First-principles data

Au4Si [I-42m] | r2SCAN meta-GGA (remark: without LO-TO splitting) | highest phonon wavenumber at q = 0 (without LO–TO splitting) 314 cm⁻¹
Sn2Ge7Si3 [P3m1] | HSE06 hybrid DFT | ΔHf 0.09 eV per atom
Ir3PtSn8 [Pm-3m] | DFT-LDA (remark: doubtful) | DOS near EF (about ±0.4 eV) 0.367 states/eV per atom
CdV2Te4 [C2/m] | HSE06 hybrid DFT | magnetic moment per atom 0.58 Bohr magnetons per atom
CuGaC4P2N2 [Cmm2] | GGA-PBEsol | mh* (harmonic average over directions) 1.833 m₀ | highest Gamma-point phonon wavenumber of the calculated cell 2260 cm⁻¹
Al4PN2Sb [P-4m2] | DFT-LDA | volume per atom 15.7 Å3/atom
HfNbSn [Fmm2] | TM | volume per atom 19.9 Å3/atom
ZrSi5N8 [R-3m] | GGA-PBEsol | mh* (harmonic average over directions) 0.630 m₀ | G_Hill 181.9 GPa | E_VRH 442.4 GPa | c11 540.4 GPa | c12 141.4 GPa